First-principles data

1. Si(100)(2×1) with each dimer carrying one OH and one H, the OH all on one side of the dimer row, vs. amorphous SiO$_2$ with 4.1 OH/nm², initial uptake of tetrakis(ethylmethylamido)hafnium with no inhibitor, p$_{precursor}$ = 10 Pa: transition-state theory on rev-vdW-DF2//r2SCAN+rVV10 (no better than guessing on published processes) (remark: this method missed its lab check on sticking probabilities; first steps on ideal surfaces, not a film's selectivity; one patch of a glass that a learned potential made; the slab has a lower form; this approach missed its lab check on selectivity; uptake on SiO2 may be too high; uptake on hydroxylated Si may be too high) log10 relative uptake rate of the hydroxylated Si surface with respect to SiO$_2$ at 150 °C 0.0, log10 relative uptake rate of the hydroxylated Si surface with respect to SiO$_2$ at 250 °C 0.0, log10 relative uptake rate of the hydroxylated Si surface with respect to SiO$_2$ at 350 °C 0.0